With r²SCAN shifted to the HSE06 gap, we obtain for K2Tc3S6 (C2/c) a refractive index at long wavelengths of 2.97, an electronic permittivity of 8.83, a refractive index at 589 nm of 3.76, a birefringence at long wavelengths of 0.124, a birefringence at 589 nm of 0.392 and an onset of direct absorption at 1 per μm of 1.88 eV. With r²SCAN+U shifted to the HSE06 gap, we obtain for ZnNi9O10 (#2) a refractive index at long wavelengths of 2.18, an electronic permittivity of 4.74, a refractive index at 589 nm of 2.24, a birefringence at long wavelengths of 0.002, a birefringence at 589 nm of 0.002 and a Abbe number of 25. Calculations on Mg2CrTaN4 (#10) with r²SCAN shifted to the HSE06 gap yield a refractive index at long wavelengths of 2.89, an electronic permittivity of 8.33, a refractive index at 589 nm of 3.25, a birefringence at long wavelengths of 0.408, a birefringence at 589 nm of 0.580 and an onset of direct absorption at 1 per μm of 1.70 eV. Calculations on C15H10O2 (#2) with r²SCAN+rVV10 shifted to the HSE06 gap yield a refractive index at long wavelengths of 1.98, an electronic permittivity of 3.94, a refractive index at 589 nm of 2.19, a birefringence at long wavelengths of 0.858, a birefringence at 589 nm of 1.262 and an onset of direct absorption at 1 per μm of 2.77 eV. With r²SCAN+rVV10 shifted to the HSE06 gap, we obtain for KSrPuBr6 (#163) a refractive index at long wavelengths of 1.66, an electronic permittivity of 2.76, a refractive index at 589 nm of 1.68, a birefringence at long wavelengths of 0.023, a birefringence at 589 nm of 0.025 and a Abbe number of 45. With r²SCAN+rVV10 shifted to the HSE06 gap, we obtain for Pb(AsF6)F (#2) a refractive index at long wavelengths of 1.63, an electronic permittivity of 2.64, a refractive index at 589 nm of 1.64, a birefringence at long wavelengths of 0.026, a birefringence at 589 nm of 0.027 and a Abbe number of 56. With r²SCAN+rVV10 shifted to the HSE06 gap, we obtain for HfPoSe4 (#10) a refractive index at long wavelengths of 3.49, an electronic permittivity of 12.2, a refractive index at 589 nm of 4.76, a birefringence at long wavelengths of 0.722, a birefringence at 589 nm of 1.801 and an onset of direct absorption at 1 per μm of 1.96 eV. Calculations on NaMnIBr2 (P21/m) with r²SCAN+U+rVV10 shifted to the HSE06 gap yield a refractive index at long wavelengths of 1.89, an electronic permittivity of 3.57, a refractive index at 589 nm of 1.94, a birefringence at long wavelengths of 0.048, a birefringence at 589 nm of 0.058 and a Abbe number of 25. With r²SCAN shifted to the HSE06 gap, we obtain for Li2CdW2O8 (P-1) a refractive index at long wavelengths of 2.08, an electronic permittivity of 4.34, a refractive index at 589 nm of 2.14, a birefringence at long wavelengths of 0.119, a birefringence at 589 nm of 0.133 and a Abbe number of 29. With r²SCAN+rVV10 shifted to the HSE06 gap, we obtain for Ca3TeSe2 (#71) a refractive index at long wavelengths of 2.32, an electronic permittivity of 5.38, a refractive index at 589 nm of 2.45, a birefringence at long wavelengths of 0.004, a birefringence at 589 nm of 0.010 and an onset of direct absorption at 1 per μm of 3.20 eV. With r²SCAN shifted to the HSE06 gap, we obtain for Na3Al(BO3)2 (#164) a refractive index at long wavelengths of 1.56, an electronic permittivity of 2.44, a refractive index at 589 nm of 1.57, a birefringence at long wavelengths of 0.030, a birefringence at 589 nm of 0.031 and a Abbe number of 66. With r²SCAN+rVV10 shifted to the HSE06 gap, we obtain for Cs3ScU2Te6 (#12) a refractive index at long wavelengths of 2.62, an electronic permittivity of 6.86, a refractive index at 589 nm of 2.32, a birefringence at long wavelengths of 0.334, a birefringence at 589 nm of 0.167 and an onset of direct absorption at 1 per μm of 1.19 eV. Calculations on TlSc(CO3)2 (#15) with r²SCAN shifted to the HSE06 gap yield a refractive index at long wavelengths of 1.82, an electronic permittivity of 3.32, a refractive index at 589 nm of 1.85, a birefringence at long wavelengths of 0.148, a birefringence at 589 nm of 0.156 and a Abbe number of 36. Calculations on BaLa2Se4 (#122) with r²SCAN+rVV10 shifted to the HSE06 gap yield a refractive index at long wavelengths of 2.69, an electronic permittivity of 7.22, a refractive index at 589 nm of 2.93, a birefringence at long wavelengths of 0.017, a birefringence at 589 nm of 0.030 and an onset of direct absorption at 1 per μm of 2.79 eV. With r²SCAN shifted to the HSE06 gap, we obtain for Cu3MgScSe4 (#215) a refractive index at long wavelengths of 2.50, an electronic permittivity of 6.27, a refractive index at 589 nm of 2.73, an onset of direct absorption at 1 per μm of 2.44 eV, a calculated onset above band gap of 0.02 eV and an onset of direct absorption at 10 per μm of 3.46 eV. With r²SCAN+U+rVV10 shifted to the HSE06 gap, we obtain for Mn2Br3Cl (#12) a refractive index at long wavelengths of 1.91, an electronic permittivity of 3.67, a refractive index at 589 nm of 1.96, a birefringence at long wavelengths of 0.044, a birefringence at 589 nm of 0.049 and a Abbe number of 32.